Computed values

r²SCAN+rVV10 predicts that a free-standing (100) film of 5 cation layers cut from cubic (Fm-3m) HfO2 (bare, held to its symmetry) (remark: not checked against measurements; keeps its phase only while its symmetry is held) has a spacing between cation layers 1 and 2 (counted from the surface, mean of both faces) of 2.593 Å and a spacing between cation layers 2 and 3 (counted from the surface, mean of both faces) of 2.541 Å.
r²SCAN+rVV10 predicts that a free-standing (001) film of 6 cation layers cut from tetragonal (P42/nmc) ZrO2 (indexed on a 3.6 × 3.6 × 5.2 Å cell, at -1.5% biaxial strain, bare) (remark: not checked against measurements) has a spacing between cation layers 1 and 2 (counted from the surface, mean of both faces) of 2.669 Å, a spacing between cation layers 2 and 3 (counted from the surface, mean of both faces) of 2.646 Å and a spacing between cation layers 3 and 4 (counted from the surface, mean of both faces) of 2.636 Å.
r²SCAN+rVV10 predicts that a free-standing (001) slab of antipolar orthorhombic (Pbca) Hf0.5Zr0.5O2 with 6 cation layers (indexed on a 10.0 × 5.2 × 5.1 Å cell, Hf and Zr in alternate planes, in-plane lattice relaxed, with areas as cut, bare) (remark: not checked against measurements) has a spacing between cation layers 1 and 2 (counted from the surface, mean of both faces) of 2.499 Å, a spacing between cation layers 2 and 3 (counted from the surface, mean of both faces) of 2.540 Å and a spacing between cation layers 3 and 4 (counted from the surface, mean of both faces) of 2.535 Å.